According to GGA-PBEsol, Ru3Ti (Pm-3m) (on the lattice of TiCo3) has a density of electronic states g(E) within roughly 0.2 eV on either side of the Fermi level of 0.800 states/eV per atom and a Fermi velocity averaged over the Fermi surface of 5.982 10⁵ m/s.